Simulation summary

At the SevenNet-0 (machine-learned potential) level, Ti4IrCo (space group P4/mmm) shows an enthalpy of formation of -0.54 eV atom⁻¹.
At the r2SCAN level, FeTi2Si2 (space group C2/m) (-3% biaxial strain in the (001) plane) shows a density of states within about 0.2 eV of the Fermi energy of 0.470 states/eV per atom, a strain energy of 31.96 meV atom⁻¹ and a half-trace of the in-plane stress tensor (compression negative) of -12.66 GPa.
At the PBEsol level, ZnTe (space group P63/mmc) (at 4 GPa) shows a cell length a of 4.417 angstrom, a lattice parameter c of 6.115 angstrom, a ρ_calc of 6.202 g cm⁻³, an avg. NN distance rNN of 2.550 angstrom, a minimum distance from Te to its nearest neighbors of 2.550 angstrom and a maximum first-shell Te–neighbour separation r_max of 2.550 angstrom. Experimentally, ZnTe (cubic, F-43m) at ambient pressure has a density of 5.636 g/cm³ (single crystal, 298 K).
At the PBEsol level, CuLiMgSiSTe3 (space group No. 1) shows an enthalpy of formation of -0.53 eV atom⁻¹.
According to B3LYP, CuSbSeTe (space group No. 166) has a computed smallest direct gap of 1.375 eV.
According to PET-OMat-S (machine-learned potential), Mo5Ti3 (space group No. 123) has an enthalpy of formation of -0.12 eV atom⁻¹.
At the B3LYP level, CH6F6N3As (space group No. 166) (under 3 GPa pressure) shows a computed smallest direct gap of 5.157 eV.
At the r2SCAN level, Rb2PdPtO4 (space group Amm2) (+2.4% biaxial strain in the (100) plane, other dimensions held) shows a density of states within about 0.2 eV of the Fermi energy of 0.735 states/eV per atom, a strain energy of 4.107 meV atom⁻¹ and a half-trace of the in-plane stress tensor (compression negative) of 1.414 GPa.